DFT results

crystal & case & method & remark & result \\
\hline
clean (0001) surface of ruthenium & reaction C4H7O* + H2O → butanal + OH* at a full inhibitor layer of butanal (bound by butanal → C4H7O* + ½ H2; 3.8 per nm²), cell footprint 1.57 nm², gas pressure set to 10 Pa & transition-state theory on r²SCAN+rVV10 & this method missed its lab check on layers' densities and losses & log10 of the rate constant of the reverse reaction in s⁻¹ at 250 °C 11.6; Arrhenius-form activation energy for release of the gaseous product from the surface at 250 °C 0.83 eV; log10(ν_des / s⁻¹) of the gaseous product at 250 °C 18.8; base-10 logarithm of the product desorption rate constant in s⁻¹ at 250 °C 10.8; log10 of the reaction probability per surface collision at 250 °C -4.9 \\
bare Cu(111) & reaction CH3O3S* → CH3O2S* + O* at a full inhibitor layer of methanesulfonic acid (bound by MeSO3H → CH3SO3* + ½ H2; 5.4 per nm²), 1.48 nm² cell & transition-state theory on optB88-vdW//r²SCAN+rVV10 & r2SCAN+rVV10 missed its lab check on layers' densities and losses; other bonds change too; the products may lie far above their lowest places & log10 of the rate constant of the reverse reaction in s⁻¹ at 250 °C 5.9 \\